| Compound | Space group | Method | Result | experiment |
|---|---|---|---|---|
| antifluorite Na₂Te | - | rSCAN | computed lowest direct band-gap energy E_dir 2.548 eV | - |
| half-Heusler ScNiSb | F-43m, no. 216 | GGA-PBEsol | cell parameter a 6.036 angstrom; density 6.809 g/cm3; avg. NN distance r_NN 2.614 angstrom; shortest Sc–X distance (X in the first shell) 2.614 angstrom; first-shell Sc bond distance (max.) 2.614 angstrom | a = 6.065 Å (MgAgAs type (half-Heusler)) |
| zinc-blende CdSe | - | LDA | directionally averaged hole effective mass (harmonic mean) 0.137 m0 | CdSe (P63mc): hole mass 0.6 m_e (density-of-states) |
| Ta2NbCN2 | P-6m2 | r²SCAN | density of states within about 0.2 eV of the Fermi energy 0.390 states/eV per atom; direction-averaged ω_p 3.945 eV; intraband plasma energy for polarisation parallel to the basal plane 4.675 eV; ω_p ∥ c 1.726 eV; product of resistivity and electron mean free path, averaged over directions 14.82 10⁻¹⁶ Ω m²; basal-plane resistivity scaling figure of merit (ρ_0λ) 10.54 10⁻¹⁶ Ω m² | - |